HSE06@PBE predicts that ZnPbO2 in P4mm (+2% uniaxial deformation along [100], cell otherwise fixed) has a calculated band gap of 2.87 eV.
GGA-PBEsol gives HfZr2S6 in I4/mmm a calculated band gap of 0.00 eV.
GW (G₀W₀@PBE) gives cubic barium titanium oxide (using the PbTiO3 cell parameters) a calculated band gap of 3.13 eV. As measured, unstrained BaTiO3 (Pm-3m) has a band gap of 3.41 eV (thermal gap from high-temperature equilibrium conductivity (above 600 C), conductivity minimum vs PO2).
GGA-PBE gives Ti3TaO8 in Immm a calculated band gap of 0.00 eV.